Calculated properties

Within DFT-HSE06, hexagonal SmPdSb (space group P6$_3$/mmc) (remark: 4f levels left out) is found to have a theoretical band gap of 0.0 eV.
Within DFT-r2SCAN, rhombohedral Rb$_2$Sr(CO$_3$)$_2$ (space group R$\bar{3}$m) is found to have a quadrupole coupling size (O) of 7.57 MHz and a highest NQR line (O) of 2.01 MHz.
Within r2SCAN+U shifted to the HSE06 gap, Fe6OF11 (space group P1) is found to have a refractive index at 589 nm (at 38° from a) of 1.62, a refractive index at 589 nm (at 35° from c) of 1.64 and a refractive index at 589 nm (at 38° from b) of 1.78.
tetragonal PdPb$_2$ (space group I4/mcm) was studied in DFT-r2SCAN, where its mean Bader basin volume (Pd) equals 19.5 Å³ and its mean Bader basin volume (Pb) equals 25.7 Å³.
monoclinic C$_4$H$_4$CoN$_2$O$_{10}$V$_4$ (space group P2$_1$/m) was studied in r2SCAN+rVV10, where its mean electron effective mass equals 5.50 m_e.
YCl3·6H2O (space group P2/c) was studied in r2SCAN+rVV10, where its electrons per atom (filled shells, Y 4d) equals 1.1, its band centre from the valence band top (filled shells, Y 4d) equals -2.77 eV, its electrons per atom (filled shells, O 2p) equals 5.0, its band centre from the valence band top (filled shells, O 2p) equals -3.61 eV, its electrons per atom (filled shells, H 1s) equals 0.4 and its band centre from the valence band top (filled shells, H 1s) equals -6.23 eV.
Within DFT-r2SCAN, rhombohedral La$_2$Ni$_{16}$Ga (space group R3m) is found to have a states at the Fermi level of 1.03 per eV per atom.
tetragonal La$_2$MnRh$_3$Ge$_4$ (space group P$\bar{4}$m2) was studied in DFT-r2SCAN (remark: metallic, and in good metals electrons carry most of the heat), where its bulk over shear modulus equals 1.86, its longitudinal sound speed equals 4.91 km/s, its transverse sound speed equals 2.75 km/s, its mean sound speed equals 3.06 km/s, its Debye temperature equals 342 K and its minimum lattice thermal conductivity equals 0.82 W/(m K).